Calculated properties

Formula & Symmetry & Method & Interband part of Im ε(ω) at a photon energy of 0.5 eV & Interband part of Im ε(ω) at a photon energy of 0.75 eV & Interband part of Im ε(ω) at a photon energy of 1 eV & Interband part of Im ε(ω) at a photon energy of 1.25 eV & Interband part of Im ε(ω) at a photon energy of 1.5 eV & Interband part of Im ε(ω) at a photon energy of 2 eV \\
\hline
La6ZnAl5 & Cmmm, orthorhombic & r2SCAN meta-GGA & 12 & 15 & 31 & 48 & 41 & 22 \\